| Crystal | Space group | Theory | Remark | Energy of mixing ΔE_mix (reference states: InP and InSb, both in space group F-43m) [meV per atom] |
|---|---|---|---|---|
| In2SbP | P-4m2 | HSE06 | doubtful: it includes the strain energy of another functional's geometry | 54.28 |